DFT results

Calculations on substitutional Pb on the Ga site (Pb_Ga) in full-Heusler Co2MnGa (1 in every 8 substituted) with DFT (r2SCAN) (remark: doubtful) yield a net spin moment of the cell of 36.61 μB. Calculations on a neutral C-on-N antisite defect (C_N) in orthorhombic C3N (#65) (32 atoms/cell) with rev-vdW-DF2 (remark: doubtful: the moment doesn't fit the electron count, so bands are partly filled on this k-mesh) yield a net spin moment of the cell of 0.510 μB and a largest spin moment on one atom of 0.174 μB. With mTASK, we obtain for substitutional Sr on the Na site (Sr_Na) in hexagonal NaBC (#194) (12.5% Sr doping) (remark: doubtful) a net spin moment of the cell of 0.948 μB. Calculations on Mo substituting for In in In2Ge2O7 (I41/amd) (1 in 8) with DFT-PBEsol (remark: doubtful: the moment doesn't fit the electron count, so bands are partly filled on this k-mesh) yield a net spin moment of the cell of 2.891 μB and a largest spin moment on one atom of 2.345 μB. Calculations on substitutional Se on the Cl site (Se_Cl) in elpasolite Cs2NaUCl6 (16.7% Se doping) with mBEEF yield a net spin moment of the cell of 2 μB and a largest spin moment on one atom of 2.140 μB. With PBEsol+SOC, we obtain for substitutional Au on the Sn site (Au_Sn) in columbite-type SnO2 (12.5% Au doping) a net spin moment of the cell of 0.988 μB, a largest spin moment on one atom of 0.384 μB and a largest orbital moment on one atom, in size of 0.176 μB. Calculations on a neutral Fe-on-Mo antisite defect (Fe_Mo) in trigonal KFeMo2O8 (#147) (36 atoms/cell) with DFT (r2SCAN) yield a net spin moment of the cell of 17 μB and a largest spin moment on one atom of 4.019 μB. Calculations on substitutional Sb on the Te site (Sb_Te) (site 1 of 2) in monoclinic ordered Cd0.8Hg0.2S0.6Te0.4 (#8) (1 in every 6 substituted) with r2SCAN+D4 (remark: doubtful) yield a net spin moment of the cell of 0.000 μB and a largest spin moment on one atom of 0.000 μB.